Computed values

* intermetallic Rh₂Pd [No. 164], zinc substituting for palladium, sublattice concentration 1/9: HSE06 hybrid DFT DOS within ~0.4 eV of E_F 0.978 states/eV per atom
* B8 AlP, germanium substituting for aluminum, sublattice concentration 1/36: DFT (PBEsol) (remark: doubtful) DOS within ~0.4 eV of E_F 0.192 states/eV per atom
* Y2AuIn8 [P4/mmm]: optPBE-vdW DOS within ~0.4 eV of E_F 0.430 states/eV per atom
* intermetallic Mg₁₄NiSn [No. 187], neutral magnesium vacancy (next to 10 Mg and 2 Ni), periodic cell with 32 atoms: DFT-LDA DOS within ~0.4 eV of E_F 0.377 states/eV per atom
* HfZr3N4 [P4/mmm], O substituting for N (next to 6 Zr), 1 in 16: HISS DOS within ~0.4 eV of E_F 0.284 states/eV per atom
* intermetallic Pt₃Cu₂Al₁₀ [No. 12], neutral aluminum-on-platinum antisite defect (site 1 of 2), periodic cell with 45 atoms: BEEF-vdW DOS within ~0.4 eV of E_F 0.333 states/eV per atom
* Au6AgSn [P-6m2], neutral Ag-on-Au antisite (site 2 of 2), 24-atom cell: r2SCAN meta-GGA (remark: doubtful) DOS within ~0.4 eV of E_F 0.264 states/eV per atom
* scandium rhodium germanide Sc₄Rh₇Ge₆ [No. 229]: rev-vdW-DF2 DOS within ~0.4 eV of E_F 0.446 states/eV per atom
* titanium arsenide Ti₄As₃ [No. 220]: rMS-RPBEl DOS within ~0.4 eV of E_F 0.765 states/eV per atom
* intermetallic Zr₂Nb₃Fe [No. 166], scandium substituting for niobium, dopant: Sc, 16.7%: TASK DOS within ~0.4 eV of E_F 0.805 states/eV per atom
* intermetallic HfPdNiAl [No. 164], neutral palladium-on-hafnium antisite defect, periodic cell with 32 atoms: r2SCAN meta-GGA DOS within ~0.4 eV of E_F 0.511 states/eV per atom
* Ti2Pt9Ge [P4/mmm], Au substituting for Pt (site 1 of 4), 1 in 18: HSEsol DOS within ~0.4 eV of E_F 0.311 states/eV per atom
* Al₂Ga₂Se₃S₂ [No. 8]: r2SCAN meta-GGA DOS within ~0.4 eV of E_F 0.201 states/eV per atom, enthalpy of mixing ΔH_mix from the C2/m end members Al₄Se₃S₂ and Ga₄Se₃S₂ -41.90 meV/atom
* intermetallic MgTa₃Fe₈ [No. 156], neutral magnesium-on-tantalum antisite defect (next to 12 Fe, 1 Mg and 3 Ta), periodic cell with 36 atoms: r2SCAN meta-GGA DOS within ~0.4 eV of E_F 0.628 states/eV per atom, electron spin polarization in an energy window around E_F 6.40 %, cell spin magnetic moment 41.91 Bohr magnetons, largest atomic spin magnetic moment 2.131 Bohr magnetons
* intermetallic Ti₄IrAg [No. 123]: r²SCAN-L DOS within ~0.4 eV of E_F 0.584 states/eV per atom
* intermetallic SrPtAl₆ [No. 123], neutral strontium vacancy, periodic cell with 32 atoms: vdW-DF-C09 DOS within ~0.4 eV of E_F 0.323 states/eV per atom
* zirconium nickel silicide ZrNi₂Si₂ [No. 139], tin substituting for silicon, sublattice concentration 1/10: vdW-DF DOS within ~0.4 eV of E_F 0.599 states/eV per atom
* calcium nickel copper boride CaNi₃CuB [No. 191], cadmium substituting for copper, sublattice concentration 1/6: HSE06 hybrid DFT DOS within ~0.4 eV of E_F 0.255 states/eV per atom
* Nb6Mo5Al [C2/m], neutral Mo vacancy (site 3 of 3), 24-atom cell: HSE06 hybrid DFT DOS within ~0.4 eV of E_F 0.577 states/eV per atom
* Si₃C₄ [No. 44], gallium substituting for silicon (site 6 of 6), dopant: Ga, 16.7%: r2SCAN meta-GGA DOS within ~0.4 eV of E_F 0.115 states/eV per atom
* titanium tantalum aluminum nitride Ti₃TaAl₂N₂ [No. 156], neutral tantalum-on-titanium antisite defect (site 2 of 3), periodic cell with 32 atoms: HSE12 DOS within ~0.4 eV of E_F 0.273 states/eV per atom
* intermetallic MgYAgCu [No. 216], neutral silver vacancy, periodic cell with 32 atoms: BLYP DOS within ~0.4 eV of E_F 0.688 states/eV per atom
* Ti5Mn4Fe [P4/mmm]: DFT (PBEsol) DOS within ~0.4 eV of E_F 1.026 states/eV per atom, electron spin polarization in an energy window around E_F -32.13 %, largest atomic spin magnetic moment 0.858 Bohr magnetons
* lanthanum nickel silicide LaNi₆Si₄ [No. 187]: DFT (PBEsol) DOS within ~0.4 eV of E_F 0.568 states/eV per atom
* Zr₃NbC₂N₂ [No. 187]: BLYP DOS within ~0.4 eV of E_F 0.318 states/eV per atom
* intermetallic SrAuZn₃ [No. 107]: DFT (PBEsol) DOS within ~0.4 eV of E_F 0.486 states/eV per atom
* intermetallic RuNiCuAl₃ [No. 156]: r2SCAN meta-GGA DOS within ~0.4 eV of E_F 0.432 states/eV per atom
* strontium iridium boride SrIr₂B₂ [No. 70]: v2-sregTM DOS within ~0.4 eV of E_F 0.187 states/eV per atom
* intermetallic Mg₂TaPt₃ [No. 123], cadmium substituting for magnesium, sublattice concentration 1/8: SCAN+rVV10 DOS within ~0.4 eV of E_F 0.411 states/eV per atom
* Ga2AlNAs2 [P3m1], C substituting for N (next to 1 Al), 25% C: AM05 DOS within ~0.4 eV of E_F 0.174 states/eV per atom
* nickel molybdenum germanide Ni₂MoGe₃ [No. 26], aluminum substituting for germanium (next to 4 Mo and 2 Ni), sublattice concentration 1/12: optB88-vdW DOS within ~0.4 eV of E_F 0.349 states/eV per atom
* titanium manganese antimonide TiMn₂Sb [No. 225], neutral manganese vacancy, periodic cell with 32 atoms: r²SCAN+rVV10 (remark: doubtful) DOS within ~0.4 eV of E_F 0.414 states/eV per atom, electron spin polarization in an energy window around E_F -39.29 %, cell spin magnetic moment 36.94 Bohr magnetons, largest atomic spin magnetic moment 3.482 Bohr magnetons